Calculations on Al2Ti2NiCoRh2 (Cmmm) with PBEsol yield a ΔH_f of -0.71 eV per atom.
With PBEsol+D3(BJ), we obtain for a (1 0 0)-oriented surface of cristobalite-type GeO2 (P41212) (5.0 Å thin film) (remark: doubtful: it includes the strain energy of another functional's geometry) a surface energy γ of 0.58 J/m^2.
Calculations on Sr substituting for Na in NaC (I41/acd) (6.25% Sr) with PBEsol yield a lattice parameter along the a axis of 6.729 Å, a unit cell dimension c of 12.67 Å, a mean dopant–neighbour distance over the 6 closest atoms of 2.698 Å and a volumetric strain based on volume per atom of 1.675 %.
With PBE, we obtain for the (010) surface of Ge2SiN4 (P21/m) (6.0 Å film) a CBM depth below vacuum of 4.75 eV.
With r²SCAN, we obtain for Nb3ZrC4 (R-3m) a near-Fermi-level density of states (DOS, window half-width ≈ 0.2 eV) of 0.314 states/eV per atom.
With rev-vdW-DF2, we obtain for a freestanding sheet of α-GeSe (layer count 2) (remark: doubtful) an energy of cleavage of 0.47 J/m^2.
Calculations on Se substituting for P (3-fold site) in Al5BN4P2 (P3m1) (1 in 8) with PBE+D3 (remark: doubtful: it includes the strain energy of another functional's geometry) yield a ΔE_sub of 1.37 eV.
Calculations on a neutral Na vacancy in NaLiNb2O6 (R3) (40-atom cell, from the pure elements) with PET-OMat-S (machine-learned potential) yield a formation energy of 3.49 eV.
Calculations on a (0 0 1)-oriented surface of rutile-type RuO2 (6.2 Å thin film) with r2SCAN+rVV10 yield a work function Φ of 4.60 eV. In experiments on RuO2 (P42/mnm), the work function is 4.9 eV.
Calculations on BiNbLi2O6 (R-3) with PBE yield a hole effective mass m_h* harmonically averaged over directions of 2.230 m_e, a Hill-averaged shear modulus G_H of 74.20 GPa, a Young's modulus (Voigt–Reuss–Hill average) of 184.2 GPa, a C11 of 217.2 GPa and a C12 of 53.14 GPa.
With PBEsol, we obtain for a neutral indium vacancy (site 2 of 3) in ordered In0.5Ga0.5N (P3m1) (36-atom simulation cell, with respect to the elemental phases) a formation energy of 6.18 eV.
With PBE, we obtain for ordered AlP0.5As0.5 (C2) a bulk modulus of 75 GPa.